First-principles data

According to HSE06 on r2SCAN+rVV10 geometries, an unsupported 4-cation-layer (111) slab cleaved from ferroelectric o-HfO2 (Pca21) (spontaneous polarization along c, positive termination gains 1 F⁻ and negative termination has 1 O swapped for F, both per 45 Å²) (remark: this method missed its lab check; the k-mesh can miss a band edge) has a bulk-referenced IP on the positive side of the polarization of 8.70 eV and a bulk-referenced ionization potential of the negatively polarized surface of 8.04 eV.

At the one-shot HSE06 on r2SCAN+rVV10 orbitals and geometries level, an unsupported 8-cation-layer (100) slab cleaved from ferroelectric o-ZrO2 (Pca21) (polar c axis, bare surfaces) (remark: not checked against measurements; the k-mesh can miss a band edge) shows a two-surface average ionization energy (IE) of 8.34 eV, an electron affinity averaged over both surfaces of 3.12 eV and a calculated energy band gap (counting any surface states) of 5.22 eV.

At the one-shot HSE06 on r2SCAN+rVV10 orbitals and geometries level, an unsupported 8-cation-layer (101) slab cleaved from ferroelectric o-Hf0.5Zr0.5O2 (Pca21) (c as the polar axis, Hf layers alternating with Zr layers, each surface carrying 5 adsorbed H2O per 37 Å²) (remark: this method missed its lab check; some molecules are loosely bound and turn easily; sensitive to the arrangement of H; the k-mesh can miss a band edge) shows a bulk-referenced IP on the positive side of the polarization of 5.37 eV and a bulk-referenced ionization potential of the negatively polarized surface of 9.09 eV.